crystal, space group, functional, bulk modulus [GPa]
Zr4GaSi, I422, HSE, 122
InSc4N5, I4/m, r²SCAN, 206